Simulation summary

- bromellite (beryllia), diffusion of O-site Cl via O vacancies, path: the lowest for long-range travel within one plane, charge +1: DFT-r2SCAN (remark: not checked against measurements) migration barrier 4.98 eV
- C_Si near the 4H-SiC(1-100)/SiO2 interface, 2.7 Å into the amorphous SiO2 from interface 1, at a site bonded to 4 O, Fermi level at the VBM of 4H-SiC, against graphite and Si: HISS (remark: one site in one model; not checked against measurements) E_f (q = 0) 7.42 eV, E_f (q = -2) 15.10 eV
- HCOOH* → CHOH* + O* on Ru(10-15) precovered with 2.2 tmm nm⁻², 1.35 nm² cell, tmm: trimethylenemethane: harmonic transition-state theory on rev-vdW-DF2 (remark: this method missed its lab check on clean surfaces' barriers; the layer has a lower arrangement that the search missed; counts from the reactant's rearranged layer; the search may have missed a lower arrangement of the layer; any barrier to entering the layer is left out) log₁₀ of the reaction probability per gas-surface collision at 300 °C, without blocking by the layer -0.4
- β-Si3N4(10-10) with NH2 and NH coverages of 4.5 and 4.5 nm⁻², band of the symmetric C-H stretch of CH3 bonded to Si (3 modes per cell) at the reacting site after the step N-H* + SiMe3(NMe2) → N-SiMe3* + HNMe2, 1.3 nm² supercell: HSE06-D3(BJ) (remark: the product may have lower forms) bond length averaged over the stretching bonds 1.094 angstrom
- unmodified rhodium (111), ordered monolayer of the thiol C12H10S (R-SH → RS* + ½ H2, R = biphenyl-4-yl): optB88-vdW on rev-vdW-DF2 geometries (remark: not checked against measurements; a small difference, which magnifies errors) reaction energy per additional molecule as coverage goes from 3.22 to 4.02 nm⁻² (negative if favourable) -2.5 eV, reaction energy per additional molecule as coverage goes from 4.02 to 4.60 nm⁻² (negative if favourable) -1.0 eV
- alpha-aluminum oxide, vanadium atom occupying an Al lattice site, spin magnetic moments of 1 and 2 μB in charge states +1 and 0, respectively: DFT-r2SCAN ΔQ (+1/0) 1.06 amu^½ Å, ΔR_max between charge states +1 and 0 0.13 angstrom
- amorphous InGaZnO4 capped with amorphous HfO2, added Sn atom (bonded to 6 O at 2.02 to 2.15 Å; 3.3 Å into the amorphous InGaZnO4 from the interface) at Sn on Ga's site (charge +1; 3.3 Å into the amorphous InGaZnO4 from the interface) in a stack: HSE06 ΔSCF (remark: atoms' shifts narrowly missed their lab check; one small model of the interface; includes a wider rearrangement of the stack) Sn 3d5/2 photoelectron binding energy E_b (from the a-InGaZnO4 valence-band top, scale anchored to one experimental line) 484.61 eV
- ordered Hf0.5Zr0.5O2 (space group Pc, no. 7), Al–F complex (Al_Hf–F_O), polar orthorhombic phase, Hf and Zr in alternate (001) planes, charge +1, spin 1/2, on the O site with 2 Hf and 1 Zr at a mean 2.11 Å, about C1 symmetry, nucleus: Zr with 7 O at 2.02 to 2.43 Å, 2.43 Å from the atom with the most spin: DD-PBE0 on HSE06 geometries (remark: a lower, rearranged state exists) e²qQ/h (⁹¹Zr) -51.3 MHz, site spin magnetisation (Voronoi-cell integration) -0.008 electrons
- H-covered Si(110) with one adatom bound to each topmost Si, etch step (*Si)(*SiH)2Si(OCH3) + HF(g) → (*Si)(*SiH)SiF(OCH3) + *SiH2 (HF breaking the Si-Si chain bond), 1.25 nm² supercell: r²SCAN+rVV10 equilibrium length of the product's new Si-F bond 1.63 angstrom, equilibrium length of the product's new Si-H bond 1.50 angstrom
- antipolar orthorhombic (Pbca) ZrO2 with Al on 3.12% of the cation sites and H on 1.56% of the anion sites, stress-free, one quasi-random Zr31AlO63H cell: r²SCAN+rVV10 (remark: not checked against measurements) relative energy with respect to the ferroelectric Pca2_1 phase -5.5 meV per formula unit
- gaseous Fe(PF3)3, name: tris(trifluorophosphine)iron: binary-encounter-Bethe (BEB) theory on Hartree-Fock orbitals with an ωB97M-V threshold (remark: not checked against measurements) total cross section for ionization by electron impact at 10 eV 0.283 Å², total cross section for ionization by electron impact at 12 eV 0.622 Å², total cross section for ionization by electron impact at 15 eV 1.23 Å², total cross section for ionization by electron impact at 20 eV 2.61 Å²
- pristine (110) surface of rutile GeO2, ordered monolayer of the carboxylic acid C7H6O2 (R-COOH → RCOO* + H*, R = phenyl, H* on a surface anion), Γ = 3.74 molecules nm⁻², 2/cell: rev-vdW-DF2 (remark: this kind of calculation missed its lab check; sensitive to the slab's thickness; such tilts were far too large) avg. tail tilt vs. surface normal 22.5 °
- copper (Cu) (space group Fm-3m, no. 225), freestanding 1.14 nm thick membrane with (110) surface orientation, made, 9 atomic layers thick, top surface covered by an ordered hydrogen overlayer at 5.5 atoms nm⁻², T = 300 K, current ∥ [001]: PBEsol on rescaled r²SCAN geometries (remark: not checked against measurements) ballistic-limit G/W 11.0 G₀/nm, ballistic conductance per unit area 0.754 ×10¹⁵ S/m², ballistic conductance per unit area relative to bulk 0.675, conductivity normalised by its bulk value at the same constant τ 0.512, ballistic conductance normalised by that of the bare film for the same transport direction 0.778
- ordered Mg0.5Zn0.5Se (space group P-4m2, no. 115), Sr atom occupying a Mg lattice site (Sr_Mg), atomically ordered alloy: DD-RSH-CAM (remark: a further charge may be stable) highest stable charge state 2 e, minimum stable charge q_min 0.00 e
- a-Ga-Zn-O (cation ratio Ga:Zn = 1:2), O atom (bonded to 2 Ga and 2 Zn; to 2 Ga and 1 Zn without the defect; 2.85 Å from the defect) at an O vacancy (charge 0; the missing O was bonded to 1 Ga and 3 Zn; nearest metals Zn at 1.6 Å, Zn at 1.7 Å, Ga at 1.8 Å, Zn at 2.3 Å and Zn at 3.5 Å): DFT-r2SCAN (remark: not checked against measurements; a learned potential made the glass; with the core hole its sign may differ) O 1s binding energy shift without final-state effects, relative to the O average in the defect-free film 0.43 eV, initial-state ΔBE(O 1s) vs. the same atom without the defect 0.25 eV
- amorphous In2O3, In atom (bonded to 6 O at 2.09 to 2.36 Å) (the higher in coupling of 2 such), defect-free, quenched sample 5: HSE06 on r²SCAN geometries (remark: such values missed their lab check, which had only other elements; a learned potential made the glass) ¹¹⁵In nuclear quadrupole coupling constant (C_Q) 191 MHz
- alpha-molybdenum monoboride, monocrystalline, zero surface specularity, mean over crystallographic orientations: r²SCAN + a Boltzmann size-effect model (remark: not checked against measurements; its bulk resistivity comes from a calculation that missed its lab check) ρ(295 K) of a square wire, w = h = 5 nm 34.6 μΩ cm, ρ(295 K) of a square wire, w = h = 10 nm 23.8 μΩ cm, ρ(295 K) of a square wire, w = h = 20 nm 18.4 μΩ cm, ρ(295 K) of a square wire, w = h = 50 nm 15.3 μΩ cm
- carbon (C) (space group Fd-3m, no. 227), Be–O complex (Be_C–O_C), charge +1, spin 1/2, about Cs symmetry, nucleus: C with 3 C at 1.50 to 1.53 Å and 1 Be at 1.63 Å, 2.71 Å from the atom with the most spin, mean of 2 alike: r²SCAN on HSE06 geometries (remark: in a test radical the isotropic part was over 25% off the all-electron value) isotropic ¹³C hyperfine coupling constant 16.4 MHz, axial component b of the carbon-13 hyperfine tensor (A∥ = a + 2b) 8.06 MHz
- C2H5* → C2H4* + H* on Al/Ru-terminated RuAl(110): harmonic transition-state theory on r²SCAN+rVV10//rev-vdW-DF2 (remark: the same calculation in rev-vdW-DF2 missed its lab check on barriers; the slab's lower magnetic state isn't used) log10 k_fwd (s⁻¹) at 200 °C 12.7, log10 k_fwd (s⁻¹) at 300 °C 12.8, log10 k_fwd (s⁻¹) at 400 °C 12.9, log10 of the reverse rate constant in s⁻¹ at 300 °C, per site at unit coverages 7.6
- HF/H3PO4 attack on the Si–N bond of Si(OSiH3)2(NH2)–NHSiH3 (SiON cluster model) in water, 1 M pre-complexed etchant, +3 explicit H2O, associative route: LC-ωPBE-D3(BJ)/SMD//B3LYP-D4 (remark: this method missed its lab check; the change with temperature is unreliable; probably overstates the barrier, as another protonated group would leave first; ωB97M-V's Si-N barriers are far below those from measured etch rates) log10 of the per-bond transition state theory rate in s⁻¹ at 80 °C with 1 M preformed etchant complex 1.1, log10 of the per-bond transition state theory rate in s⁻¹ at 160 °C with 1 M preformed etchant complex 3.5
- Al2SiO5 on (0001) GaN, O atom (bonded to 1 Si at 1.56 Å and 1 Al at 1.73 Å with an angle of 163°; 3.3 Å from the defect's centre; 2.7 Å into the amorphous Al2SiO5 from the interface at the Ga face (0001) of GaN) at a Ga dangling bond (backed by three N) with added F (charge 0; 0.2 Å into the GaN from the interface at the Ga face (0001) of GaN) in a stack: PBEsol ΔSCF on HSE06 geometries (remark: atoms' shifts narrowly missed their lab check; one small model of the interface) O 1s binding energy shift relative to the average inside the defect-free amorphous Al2SiO5 -0.75 eV, initial-state component of the O 1s binding-energy shift, referenced to the average peak position inside the pristine a-Al2SiO5 -0.78 eV, ΔBE(O 1s), final-state component, w.r.t. avg. BE inside defect-free a-Al2SiO5 0.03 eV
- C adatoms on Al-terminated D023-ZrAl3(110), 1.47 nm² surface supercell: r²SCAN+rVV10//rev-vdW-DF2 (remark: not checked against measurements; lies above a mixture of thinner and denser layers in rev-vdW-DF2) E_f per adsorbate at 2.0 nm⁻² (average, referenced to CH4(g) and H2(g)) 2.25 eV
- gas-phase exchange SiH2Br2 + SiH4 = 2 SiH3Br: CCSD(T)//ωB97X-D3(BJ) (remark: not checked against measurements) enthalpy change of the reaction at 298 K 3.5 kJ/mol
- interstitial H near the HfSiO4/Si(001) interface, 7.9 Å deep on the Si side of interface 2, lower Si(001)/HfSiO4, 2 Si bonds at q = +1, 1 Si bonds at q = -1: HISS (remark: one site in one model; shallow levels aren't counted) thermodynamically stable charge state with the Fermi level at the Si valence band maximum 1 e, equilibrium defect charge for the Fermi level at E_C of Si -1 e
- otherwise H-covered Ge(110), reaction SiH2CH3* → SiH* + CH4(g) (elimination from an adsorbed fragment; the group's CH3 leaves with one of its own H atoms) at two bonded surface atoms (Ge-SiH2CH3 and Ge-H), 1.36 nm² cell: RPBE//r²SCAN+rVV10 (remark: not checked against measurements) E_a,fwd, largest local-minimum-to-saddle rise 2.63 eV
- enol of pentane-2,4-dione adsorbed on the clean (110) face of InAs, molecular adsorption, coverage 0.64 nm⁻²: r²SCAN+rVV10 (remark: this method missed its lab check) binding energy to the surface (negative if bound) -1.05 eV
- Ni2Al3 (space group P-3m1), interstitial C, another low site, C next to 5 Al, host Ni displaced off the lattice sites, 0.71 Å from the nearest ideal Ni site: DFT-r2SCAN (remark: rough, from a coarse k-mesh) relaxation volume ΔV_rel -0.7 Å3
- tungsten (W) (space group Pm-3n, no. 223), Pd interstitial (Pd_i): DFT-r2SCAN q_Bader(Pd) -1.11 e, atomic magnetic moment of palladium 0 μ_B, relaxation volume ΔV_rel 22.0 Å3, closest Pd-W contact 2.33 angstrom
- zircon-type ZrSiO4, P–vacancy complex (P_Si–V_Si), net charge -3 e: DFT-r2SCAN (remark: such values missed their lab check) initial-state O 1s BE shift vs. pristine bulk (one atom, 1.8 Å from defect center) 0.08 eV, initial-state O 1s BE shift vs. pristine bulk (one atom, 1.9 Å from defect center) -2.31 eV, initial-state O 1s core-level binding-energy shift relative to the perfect crystal, averaged over 2 atoms 2.1 Å from the defect center 0.09 eV, initial-state O 1s core-level binding-energy shift relative to the perfect crystal, averaged over 2 atoms 2.2 Å from the defect center -2.34 eV, initial-state O 1s BE shift vs. pristine bulk (one atom, 3.3 Å from defect center) 0.21 eV, initial-state O 1s BE shift vs. pristine bulk (one atom, 3.5 Å from defect center) -2.33 eV
- a-In-Ga-O (cation ratio In:Ga = 1:1), In atom (bonded to 5 O and 1 H; to 5 O without the defect; 1.91 Å from the defect) at interstitial H (charge -1; as H on metal; nearest metals Ga at 1.7 Å, In at 1.9 Å, Ga at 2.9 Å, Ga at 3.0 Å and In at 3.5 Å): LAK on r²SCAN geometries (remark: such values missed their lab check, which had only other elements; a learned potential made the glass; usually not the lowest form at this charge) ¹¹⁵In nuclear quadrupole coupling constant (C_Q) -63 MHz
- an In vacancy with added 2 H near the interface of amorphous Al2O3 on bixbyite In2O3(001), 3.7 Å into the bixbyite In2O3 from interface 1: TASK (remark: one site in one model; the same calculation in HSE06 missed its lab check) thermodynamic charge transition level ε(+2/0) above the valence-band maximum of bixbyite In2O3 0.04 eV, thermodynamic charge transition level ε(+2/-1) above the valence-band maximum of bixbyite In2O3 0.11 eV, thermodynamic charge transition level ε(0/-1) above the valence-band maximum of bixbyite In2O3 0.25 eV
- zinc (Zn) (space group P63/mmc, no. 194), (11-20) facet, step-cut slab, t = 15.7 Å, 2D cell 4.52 × 9.84 Å, Zn atom nearest the vacuum: DFT-r2SCAN (remark: may depend on the slab's thickness) QTAIM atomic charge -0.01 e, d_min(Zn-Zn) 2.557 angstrom